Computed values

PBEsol on HSE06 geometries run on hexagonal germanium dioxide, point defect Mg_Ge, charge +1, spin 3/2, about C2 symmetry, nucleus: Ge with 4 O at 1.72 to 1.82 Å, 1.82 Å from the atom with the most spin, mean of 2 alike (remark: a lower, rearranged state exists; the ground state is unsure) finished: germanium-73 quadrupole coupling constant (QCC) = -33.9 MHz, N↑ − N↓ in the atom's Voronoi cell = -0.012 electrons
PBEsol on HSE06 geometries run on monoclinic zirconia, Mg_Zr-Ge_Zr, charge -1, spin 1/2, about C1 symmetry, nucleus: Ge with 6 O at 1.85 to 2.04 Å, part of the defect, 1.85 Å from the atom with the most spin (remark: this charge is never the stable one) finished: germanium-73 quadrupole coupling constant (QCC) = 10.0 MHz, N↑ − N↓ in the atom's Voronoi cell = -0.004 electrons